{"formula": "CrInTe2", "sg": "R-3m", "xc": "r²SCAN+rVV10", "Bader partial charge averaged over In sites [e]": 0.62, "Bader partial charge averaged over Cr sites [e]": 0.96, "Bader partial charge averaged over Te sites [e]": -0.79}
{"formula": "Ca2Cr2O5", "sg": "Ima2", "xc": "r²SCAN+U", "Bader partial charge averaged over Ca sites [e]": 1.58, "Bader partial charge averaged over Cr sites [e]": 1.80, "Bader partial charge averaged over O sites [e]": -1.35}
{"formula": "Ba14Rh3Au6", "sg": "Cm", "xc": "DFT-r2SCAN", "Bader partial charge averaged over Ba sites [e]": 1.03, "Bader partial charge averaged over Rh sites [e]": -1.76, "Bader partial charge averaged over Au sites [e]": -1.53}
{"formula": "LaSc4Al5", "sg": "P4/mmm", "xc": "DFT-r2SCAN", "Bader partial charge averaged over La sites [e]": 0.97, "Bader partial charge averaged over Sc sites [e]": 1.29, "Bader partial charge averaged over Al sites [e]": -1.23}
{"formula": "ZnCu2Si", "sg": "R3m", "xc": "DFT-r2SCAN", "Bader partial charge averaged over Cu sites [e]": -0.08, "Bader partial charge averaged over Zn sites [e]": 0.10, "Bader partial charge averaged over Si sites [e]": 0.07}
{"formula": "Ta14NbRu", "sg": "Cmmm", "xc": "DFT-r2SCAN", "Bader partial charge averaged over Ta sites [e]": 0.10, "Bader partial charge averaged over Nb sites [e]": 0.14, "Bader partial charge averaged over Ru sites [e]": -1.50}
{"formula": "Na3Rb2IO6", "sg": "C2/m", "xc": "DFT-r2SCAN", "Bader partial charge averaged over Rb sites [e]": 0.83, "Bader partial charge averaged over Na sites [e]": 0.88, "Bader partial charge averaged over I sites [e]": 3.54, "Bader partial charge averaged over O sites [e]": -1.30}
{"formula": "CoMgY2La", "sg": "P4/mmm", "xc": "DFT-r2SCAN", "Bader partial charge averaged over La sites [e]": 0.81, "Bader partial charge averaged over Y sites [e]": 1.17, "Bader partial charge averaged over Mg sites [e]": -0.93, "Bader partial charge averaged over Co sites [e]": -2.22}
{"formula": "ScAgCsCl6", "sg": "C2", "xc": "r²SCAN+rVV10", "Bader partial charge averaged over Cs sites [e]": 0.90, "Bader partial charge averaged over Ag sites [e]": 0.86, "Bader partial charge averaged over Sc sites [e]": 2.02, "Bader partial charge averaged over Cl sites [e]": -0.63}
{"formula": "Nb2CrMg2O8", "sg": "C2/c", "xc": "r²SCAN+U", "Bader partial charge averaged over Mg sites [e]": 1.75, "Bader partial charge averaged over Cr sites [e]": 1.64, "Bader partial charge averaged over Nb sites [e]": 2.81, "Bader partial charge averaged over O sites [e]": -1.35}
{"formula": "NpNaFr2Cl6", "sg": "Fm-3m", "xc": "r²SCAN+U", "Bader partial charge averaged over Fr sites [e]": 0.90, "Bader partial charge averaged over Na sites [e]": 0.89, "Bader partial charge averaged over Np sites [e]": 2.09, "Bader partial charge averaged over Cl sites [e]": -0.79}
{"formula": "RhLa4Se2S", "sg": "P2/m", "xc": "r²SCAN+rVV10", "Bader partial charge averaged over La sites [e]": 1.55, "Bader partial charge averaged over Rh sites [e]": -1.86, "Bader partial charge averaged over Se sites [e]": -1.42, "Bader partial charge averaged over S sites [e]": -1.52}
{"formula": "Sr3ZnPtO6", "sg": "R-3c", "xc": "DFT-r2SCAN", "Bader partial charge averaged over Sr sites [e]": 1.60, "Bader partial charge averaged over Zn sites [e]": 1.26, "Bader partial charge averaged over Pt sites [e]": 1.45, "Bader partial charge averaged over O sites [e]": -1.25}
{"formula": "InYSeS", "sg": "P-6m2", "xc": "r²SCAN+rVV10", "Bader partial charge averaged over Y sites [e]": 1.97, "Bader partial charge averaged over In sites [e]": 0.67, "Bader partial charge averaged over Se sites [e]": -1.28, "Bader partial charge averaged over S sites [e]": -1.36}
{"formula": "hexagonal CsMgPO4·6H2O", "xc": "r²SCAN+rVV10", "Bader partial charge averaged over Cs sites [e]": 0.91, "Bader partial charge averaged over Mg sites [e]": 1.79, "Bader partial charge averaged over H sites [e]": 0.64, "Bader partial charge averaged over P sites [e]": 3.86, "Bader partial charge averaged over O sites [e]": -1.43}
{"formula": "Sn2AuNiSr", "sg": "P4/nmm", "xc": "DFT-r2SCAN", "Bader partial charge averaged over Sr sites [e]": 1.40, "Bader partial charge averaged over Ni sites [e]": -0.63, "Bader partial charge averaged over Au sites [e]": -0.85, "Bader partial charge averaged over Sn sites [e]": 0.04}
{"formula": "Ir2RuZr", "sg": "P4/mmm", "xc": "DFT-r2SCAN", "Bader partial charge averaged over Zr sites [e]": 1.79, "Bader partial charge averaged over Ru sites [e]": -0.20, "Bader partial charge averaged over Ir sites [e]": -0.80}
{"formula": "Y3Cu2Zn", "sg": "P-3m1", "xc": "DFT-r2SCAN", "Bader partial charge averaged over Y sites [e]": 1.50, "Bader partial charge averaged over Cu sites [e]": -1.53, "Bader partial charge averaged over Zn sites [e]": -1.43}
{"formula": "ZrAt2Br", "sg": "Cmcm", "xc": "r²SCAN+rVV10", "Bader partial charge averaged over Zr sites [e]": 1.65, "Bader partial charge averaged over At sites [e]": -0.50, "Bader partial charge averaged over Br sites [e]": -0.66}
{"formula": "Ca4VF10", "sg": "C2/m", "xc": "r²SCAN+U", "Bader partial charge averaged over Ca sites [e]": 1.69, "Bader partial charge averaged over V sites [e]": 1.66, "Bader partial charge averaged over F sites [e]": -0.84}
{"formula": "C14H8Br2", "sg": "P21", "xc": "r²SCAN+rVV10", "Bader partial charge averaged over C sites [e]": -0.02, "Bader partial charge averaged over H sites [e]": 0.06, "Bader partial charge averaged over Br sites [e]": -0.10}
{"formula": "InCu4Y5", "sg": "P4/mmm", "xc": "DFT-r2SCAN", "Bader partial charge averaged over Y sites [e]": 1.50, "Bader partial charge averaged over Cu sites [e]": -1.53, "Bader partial charge averaged over In sites [e]": -1.35}
{"formula": "Lu5Ge3O", "sg": "P63/mcm", "xc": "DFT-r2SCAN", "Bader partial charge averaged over Lu sites [e]": 1.55, "Bader partial charge averaged over Ge sites [e]": -2.08, "Bader partial charge averaged over O sites [e]": -1.50}
{"formula": "Cs3AlBi2", "sg": "Ibam", "xc": "r²SCAN+rVV10", "Bader partial charge averaged over Cs sites [e]": 0.67, "Bader partial charge averaged over Al sites [e]": 1.21, "Bader partial charge averaged over Bi sites [e]": -1.60}